{"compound": "PtMoSe4", "space_group": "P2/m, #10", "method": "rVV10", "average Mo-site bond length (6 nearest neighbors) [Å]": 2.591}
{"compound": "Cr3Mo4N7", "space_group": "C2/m, #12", "method": "DFT (PBEsol)", "average Mo-site bond length (6 nearest neighbors) [Å]": 2.160}
{"compound": "MoTiTe4", "space_group": "P2/m, #10", "method": "rev-vdW-DF2", "average Mo-site bond length (6 nearest neighbors) [Å]": 2.754}
{"compound": "MoTaC2", "space_group": "C2/m, #12", "method": "r2SCAN meta-GGA", "average Mo-site bond length (6 nearest neighbors) [Å]": 2.217}
{"compound": "MoTi5C6", "space_group": "C2/m, #12", "method": "DFT (PBEsol)", "average Mo-site bond length (6 nearest neighbors) [Å]": 2.151}
{"compound": "Mo2Ta2CN3", "space_group": "C2/m, #12", "method": "DFT (PBEsol)", "average Mo-site bond length (6 nearest neighbors) [Å]": 2.173}
{"compound": "Mo2Nb3N5", "space_group": "C2/m, #12", "method": "DFT (PBE)", "average Mo-site bond length (6 nearest neighbors) [Å]": 2.183}
{"compound": "PtMoS4", "space_group": "C2/m, #12", "method": "r2SCAN+rVV10", "average Mo-site bond length (6 nearest neighbors) [Å]": 2.418}
{"compound": "MoHfSe2Te2", "space_group": "P2/m, #10", "method": "rev-vdW-DF2", "average Mo-site bond length (6 nearest neighbors) [Å]": 2.651}
{"compound": "MoTiHf2O8", "space_group": "P2/m, #10", "method": "DFT (PBE)", "average Mo-site bond length (6 nearest neighbors) [Å]": 2.037}
{"compound": "Mo3TaSe5Te3", "space_group": "Pm, #6", "method": "PBE+D3(BJ)", "average Mo-site bond length (6 nearest neighbors) [Å]": 2.600}